Calculated properties

cubic In₂O₃, Ga_In-Zn_In pair, charge 0, spin 1/2, on the In site with 6 O at a mean 2.18 Å and the In site with 6 O at a mean 2.19 Å, about C1 symmetry, nucleus: In with 6 O at 2.13 to 2.31 Å, 2.31 Å from the atom with the most spin / DD-PBE0 on HSE06 geometries (remark: a lower, rearranged state exists; the isotropic part lacks core polarization) / isotropic part of the ¹¹⁵In hyperfine interaction: -48.1 MHz / b(¹¹⁵In) (A∥ = a + 2b): -2.28 MHz
InGaZnO4 [P2/m], Ga on Zn's site next to W on In's site, with its cations ordered, on the In site with 6 O neighbours at a mean 2.19 Å, net spin 1 μB at charge +3 and 2 μB at charge +2 / DD-r2SCAN (remark: the pair isn't bound at some charges; the carrier changes its orbital on the way; such barriers missed their lab check, and real ones can be far lower) / Marcus electron-capture barrier, q = +3: 0.01 eV / Marcus barrier for valence-band hole capture by the +2 charge state: 0.74 eV
α-cristobalite SiO₂(101) surface with 4.9 single silanol groups per nm², band of the torsion of OH bonded to Si (one mode per cell) at the reacting site after the step O-HfBr3* + H → O-HfBr2* + HBr (earlier: HfBr4 binds at O-H and loses Br as HBr), in-plane cell area of 1.6 nm² / PBEsol (remark: not checked against measurements; the product may have lower forms) / integrated IR absorption intensity per cell, polarised along the surface normal: 2.0 km/mol
one N atom on free-standing single-layer 1H-MoS₂ with an opposite-face S divacancy of minimal separation, at the saddle point for passage through the sheet / r2SCAN+rVV10 (remark: bonds of the sheet break open) / total magnetic moment: 1 Bohr magnetons
F at the coincidence interface of Ru(0001) with TiN(001), one solute atom per 1.01 nm², matched at 16:11 surface cells, rotated by 4.3°, TiN strained by 3.1% and -0.2% / RPBE (remark: the same calculation in r2SCAN missed its lab check; an idealized interface, with no sites tried inside the TiN) / change in Griffith work of interfacial separation per solute atom (Rice-Wang, negative if embrittling), solute on the TiN fracture surface: -2.78 eV
a-InGaO (In:Ga = 1:1), In atom (neighbours O at 2.09, 2.12, 2.19 and 2.21 Å; H at 1.86 Å; nearest metal In at 3.33 Å; 1.86 Å from the defect) at an O vacancy holding one H (charge -1; as H on metal; the missing O was bonded to 4 In; nearest metals In at 2.0 Å, In at 2.1 Å, In at 2.3 Å, In at 2.4 Å and In at 3.8 Å) / r2SCAN (remark: not checked against measurements; a learned potential made the glass; it may ionize in a larger cell; metals trap two of the electrons, and in HSE06 such forms are almost never as stable as charge +1; without the cell's charged background, about 0.2 eV higher per unit of positive charge; with the core hole its sign may differ) / initial-state ΔBE(In 1s) vs. the In mean in the defect-free film: 0.17 eV / initial-state contribution to the In 1s binding energy shift, referenced to the same atom with no defect present: 0.36 eV
ZnSe, P_Se, charge -1, atom: Zn with 1 P at 2.28 Å and 3 Se at 2.50 Å, 2.3 Å from the defect / r2SCAN / ground-state partial charge on zinc from Bader analysis: 0.73 e / shift in the QTAIM atomic charge of Zn from its value in the defect-free crystal: -0.07 e
gaseous PH2(NiPr2), name: (diisopropylamino)phosphine / ωB97M-V//ωB97X-D3(BJ) (remark: not checked against measurements; the ion is at best metastable) / adiabatic ionisation potential (AIP): 7.46 eV
Si₃N₄ [P31c, trigonal], α-Si₃N₄-type, (0001)[112̄0] shear, other stresses relaxed / r2SCAN (remark: the indices depend on the axes' setting, which may be turned 180° about c from the usual one) / true shear stress at a shear strain of 21%: 28.8 GPa / true shear stress at a shear strain of 24.5%: 33.7 GPa / true shear stress at a shear strain of 28%: 38.7 GPa / true shear stress at a shear strain of 31.5%: 43.4 GPa / true shear stress at a shear strain of 35%: 46.6 GPa / true shear stress at a shear strain of 36.8%: 46.2 GPa
hexagonal La2O3 [P-3m1], Hf on La's site next to Y on La's site, in its lowest form at each charge / DD-r2SCAN (remark: not checked against measurements) / ΔV_rel (q = -1, EF = EV): -2.6 Å^3 / relaxation volume ΔV_rel of the -1 charge state, Fermi energy at the conduction band edge: -3.1 Å^3 / dE_f/dε_∥ ((001) biaxial strain, tension positive, charge state -1, EF = E_VBM): 125 meV/% / rate of change of the formation energy with uniaxial-stress tensile strain along [100], q = -1, Fermi energy at the valence band edge, lowest value over orientations: -29 meV/% / max. dE_f/dε over orientations (uniaxial stress ∥ [100], tensile ε > 0, q = -1, EF = E_VBM): 51 meV/%
hydrolysis of the Si–F bond in Si(SiH₃)₃–F (a cluster model of halogen-etched silicon) in aqueous solution, extra explicit H2O: 6, medium: pure water, mechanism: associative / ωB97M-V/SMD//B3LYP-D4 (remark: this method missed its lab check; rough, as its top isn't a saddle) / gas-phase electronic term ΔE‡_gas of the Gibbs energy of activation at 25 °C: 37.4 kJ mol⁻¹ / implicit-solvent correction to the activation free energy at 25 °C: -38.7 kJ mol⁻¹ / zero-point energy contribution to the Gibbs free energy of activation at 25 °C: 6.8 kJ mol⁻¹
4H-SiC, P_C-Cᵢ pair, h configuration on the C sublattice, M(q = +3) = 0 μ_B, M(q = +2) = 1 μ_B, with the q = +2 state metastable / DD-r2SCAN (remark: it has rearranged away from the named sites; the pair isn't bound at some charges; such barriers missed their lab check, and real ones can be far lower) / Marcus electron-capture barrier, q = +3: 0.30 eV / height of the crossing point above the initial-state minimum in the configuration coordinate diagram, hole capture at q = +2: 0.29 eV / Marcus barrier for valence-band hole capture by the +2 charge state: 0.35 eV
Mo [Im3̄m, cubic], ordered alloy formed by replacing 1 out of every 16 Mo atoms with Si, charge-neutral Mo₁₅Si cell with Pm-3m symmetry, uniaxial tensile loading along [100], all other stress components relaxed to zero / r2SCAN / elastic strain energy per atom under a tensile strain of 15%: 248.1 meV per atom
the reaction Rh(EtCp)(cod)* → Rh(cyclo[CH2CH2CHCHCH2CHCHCH])(EtCp)* + H* on Rh(111) precovered with 7.6 O per nm², 1.57 nm² cell, cod: 1,5-cyclooctadiene / r2SCAN+rVV10//rev-vdW-DF2 (remark: the same calculation in rev-vdW-DF2 missed its lab check on clean surfaces' barriers; includes a transfer of charge that depends on the cell, and is probably overstated; the layer has a lower arrangement that the search missed; the layer rearranges into a higher form than its reference, and a lower one may exist; the search may have missed a lower arrangement of the layer; the slab's lower magnetic state isn't used) / barrier height from the adsorbed reactant to the transition state: 0.76 eV
an O vacancy in amorphous In-Ga-Mg oxide (In:Ga:Mg = 1:1:1), mean over sites / r2SCAN + transition-state theory (remark: a learned potential made the glass; not checked against measurements) / base-10 logarithm of the transition-state-theory rate (per second) for the lowest-barrier vacancy hop, q = +2, 100 °C: 4.7 / base-10 logarithm of the transition-state-theory rate (per second) for the lowest-barrier vacancy hop, q = +2, 250 °C: 7.0 / base-10 logarithm of the transition-state-theory rate (per second) for the lowest-barrier vacancy hop, q = +2, 400 °C: 8.4
a Si dangling bond (backed by three Si) near the interface of HfO2 on Si(001), 0.6 Å into the Si from interface 1, the upper (001) face of Si against HfO2, total charge 0, reaction: Si-H + H′2 → Si-H′ + HH′ / RPBE (remark: one path at one site in one model; an end point may not be fully relaxed; more than one step, with one saddle converged; the same calculation in HSE06 missed its lab check) / Ea (forward): 2.05 eV / back-reaction barrier, Eb,rev: 2.01 eV
free-standing (010) slab of polar orthorhombic (Pca21) HfO₂ with 6 cation layers, ε_biaxial = -3%, bare slab, polar axis ∥ [001] / r2SCAN+rVV10 (remark: not checked against measurements; it may have no barrier to the lower form; only metastable) / surface stress f along the 4.89 Å cell axis (f > 0 for tension): 3.95 N/m / in-plane surface stress normal to the 4.89 Å lattice vector (positive = tensile): 5.20 N/m / magnitude of the surface shear stress along the 4.89 Å cell edge: 0.01 N/m
La on Hf's site in a stack of monoclinic HfO2(010) between TiN(001) electrodes with 7.5 more O per nm², 8.5 Å from the electrode's outer plane at interface 1, in the monoclinic HfO2, at a site bonded to 7 O, 9.4×10¹³ per cm² / LAK (remark: one site in one model) / charge state adopted at the electrode's Fermi energy: -1 e / ΔN_Bader of the electrode due to the defect (positive for electrons gained): -0.35 / Bader charge of the La atom: 2.17 e
MgZnO2 (Pmc21) with Ge on 6.25% of the Zn sites (1.3×10²¹ cm⁻³), ordered alloy, periodic array of neutral dopants, at the undoped r2SCAN lattice, site symmetry m, no spin-orbit coupling / HSE06 on r2SCAN geometries (remark: not checked against measurements; another form is close in energy, and other methods may prefer it) / dopant-induced energy shift of the lowest-lying state split from the valence-band edge: -0.243 eV / share of the valence-band-edge spectral weight in the lowest split level: 14 % / doping-induced shift of the second-lowest sublevel of the split valence band edge: 0.053 eV / Bloch spectral weight of the second level of the split VBM in order of increasing energy: 66 %
reaction AlH(acac)* → Al(acac)* + H* on Al/Cu-terminated θ-CuAl2(101), acac: acetylacetonate / optB88-vdW//rev-vdW-DF2 (remark: the same calculation in rev-vdW-DF2 missed its lab check) / barrier height from the adsorbed reactant to the transition state: 0.86 eV
BP (F-43m) at a substitutional Te doping level of 6.7×10²⁰ cm⁻³ (P-site dopant fraction x = 1.56%), neutral dopants arranged periodically, fixed undoped r2SCAN cell, without spin-orbit interaction / HSE06 on r2SCAN geometries (remark: not checked against measurements) / rigid-band Fermi level above the CBM of the pristine host at the same electron density: 0.200 eV / rigid-band density of states at the Fermi level of the undoped host at the same electron concentration: 5.2e+21 per eV per cm³
surface reaction Si₂H₆* + Cl* → SiH₃SiH₂* + HCl* on NiSi(010) (setting b < a < c) with a mixed Ni/Si surface termination / rev-vdW-DF2 (remark: the barrier may be far too high, as the path may not begin at the reactant's lowest pose) / d(Si–H) at the transition state for the bond being cleaved: 2.09 angstrom / H–Cl distance in the transition state, forming bond: 1.57 angstrom / modulus of the imaginary harmonic frequency of the transition structure on a rigid slab: 700 cm⁻¹ / net QTAIM charge on the adsorbate in the transition state: -0.09 e / ZPE correction to Ea,fwd: -0.11 eV
amorphous In-Ga-Zn-O (In:Ga:Zn = 2:1:1), O atom (bonded to 2 In, 1 Ga and 1 Zn; 3.93 Å from the defect) at interstitial H (charge -1; as a hydroxyl; nearest metals Zn at 2.6 Å, Ga at 2.7 Å, In at 2.7 Å, In at 2.7 Å and Zn at 3.1 Å) / r2SCAN (remark: not checked against measurements; a learned potential made the glass; it may ionize in a larger cell; metals trap two of the electrons, and in HSE06 such forms are almost never as stable as charge +1; without the cell's charged background, about 0.2 eV higher per unit of positive charge; with the core hole its sign may differ) / initial-state ΔBE(O 1s) vs. the O mean in the defect-free film: 0.47 eV / initial-state contribution to the O 1s binding energy shift, referenced to the same atom with no defect present: -0.16 eV
(110)-oriented rutile TiO₂ whose chlorinated surface holds 2.6 terminal and 2.6 bridging Cl ligands per square nanometre, etch step *TiCl + HF(g) → *TiCl-F + H (on 1 O) (HF splitting its H-F bond), surface area of 1.15 nm² per cell / HSE06-D3(BJ)//r2SCAN+rVV10 (remark: not checked against measurements; includes the strain of a crowded layer; other bonds change too; sensitive to the slab's thickness; the product isn't quite the equation's) / reaction energy with the separated reactants as the zero of energy: -1.13 eV